Compound  Space group  Functional  Average distance between In and its 15 nearest neighbours [Å]
AlInCu  Ima2  DFT-r2SCAN  3.087